Simulation summary

r2SCAN meta-GGA predicts that the (110) surface of PtGe2O6 in P42/mnm has a VBM depth below vacuum of 7.18 eV.
r²SCAN+rVV10 gives the (010) surface of LaNbO4 in P21/c a VBM depth below vacuum of 6.75 eV.
r2SCAN meta-GGA gives the (01-12) surface of NASICON-type MgTi4(PO4)6 a VBM depth below vacuum of 8.10 eV.
r2SCAN meta-GGA gives the (10-2) surface of Na3BO3 in No. 14 a VBM depth below vacuum of 3.84 eV.
r2SCAN meta-GGA gives the (100) surface of sulvanite-type Cu3TaTe4 a VBM depth below vacuum of 4.53 eV.
r2SCAN meta-GGA gives the (100) surface of MgGeO3 in No. 12 a VBM depth below vacuum of 8.23 eV.
r2SCAN meta-GGA gives the (111) surface of GaCrO4 (gallium chromium oxide) in No. 63 a VBM depth below vacuum of 6.46 eV.
r2SCAN meta-GGA gives the (001) surface of Ca3(PO4)2 in No. 14 a VBM depth below vacuum of 7.31 eV.
r2SCAN meta-GGA gives the (010) surface of LaWN3 (lanthanum tungsten nitride) in No. 33 a VBM depth below vacuum of 5.33 eV.
r2SCAN meta-GGA predicts that the (10-14) surface of NaAlS2 in R-3m has a VBM depth below vacuum of 5.57 eV.
r²SCAN+rVV10 gives the (110) surface of chalcopyrite ZnSiN2 a VBM depth below vacuum of 6.12 eV.
r2SCAN meta-GGA gives the (0001) surface of NaLiO (sodium lithium oxide) in No. 194 a VBM depth below vacuum of 2.27 eV.
r2SCAN meta-GGA gives the (210) surface of Mg3B2N4 in No. 13 a VBM depth below vacuum of 4.71 eV.
r²SCAN+rVV10 predicts that the (10-14) surface of CaPbS2 (calcium lead sulfide) in No. 166 has a VBM depth below vacuum of 4.47 eV.
r2SCAN meta-GGA gives the (0001) surface of Zn2Mo3O8 (zinc molybdenum oxide) in No. 166 a VBM depth below vacuum of 5.23 eV. Experiment gives Zn2Mo3O8 (P63mc) an ionisation energy of 6.3 eV (film).
r2SCAN meta-GGA predicts that the (001) surface of HfZrO2S2 in No. 51 has a VBM depth below vacuum of 7.03 eV.
r²SCAN+rVV10 predicts that the (101) surface of Ga3BO6 in No. 62 has a VBM depth below vacuum of 7.30 eV.
r2SCAN meta-GGA predicts that the (221) surface of Ca5Sc2O8 (calcium scandium oxide) in No. 12 has a VBM depth below vacuum of 4.60 eV.
r2SCAN meta-GGA gives the (100) surface of Bi2Fe4O9 (bismuth iron oxide) in No. 55 a VBM depth below vacuum of 4.13 eV.
r²SCAN+rVV10 gives the (0001) surface of Ga3Si4S3 in No. 164 a VBM depth below vacuum of 5.16 eV.
r2SCAN meta-GGA predicts that the (0001) surface of Zn5I2O12 in No. 148 has a VBM depth below vacuum of 7.28 eV.
r2SCAN meta-GGA predicts that the (100) surface of NaBaSnTaO6 in P4/nmm has a VBM depth below vacuum of 5.20 eV.
r2SCAN meta-GGA predicts that the (010) surface of MgZn4O5 (magnesium zinc oxide) in No. 33 has a VBM depth below vacuum of 6.35 eV.
r2SCAN meta-GGA gives the (0001) surface of RbLuO2 (rubidium lutetium oxide) in No. 194 a VBM depth below vacuum of 1.13 eV.
r2SCAN meta-GGA gives the (11-20) surface of S3O9 in No. 160 a VBM depth below vacuum of 9.52 eV.
r2SCAN meta-GGA predicts that the (0001) surface of RbBiO3 (rubidium bismuth oxide) in No. 148 has a VBM depth below vacuum of 4.33 eV.
r²SCAN+rVV10 gives the (0001) surface of CsLaO2 (cesium lanthanum oxide) in No. 166 a VBM depth below vacuum of 2.21 eV.
r2SCAN meta-GGA gives the (103) surface of HfZr2O6 (hafnium zirconium oxide) in No. 137 a VBM depth below vacuum of 6.97 eV.
r2SCAN meta-GGA gives the (110) surface of Zn2Ti3O8 in P4332 a VBM depth below vacuum of 7.93 eV.
r²SCAN+rVV10 predicts that the (11-1) surface of Cs3InS3 (cesium indium sulfide) in No. 12 has a VBM depth below vacuum of 3.91 eV.
r2SCAN meta-GGA gives the (101) surface of Sc2TiO5 in Pnma a VBM depth below vacuum of 6.49 eV.
r²SCAN+rVV10 gives the (111) surface of Ca4Y2WO8F4 in No. 2 a VBM depth below vacuum of 6.32 eV.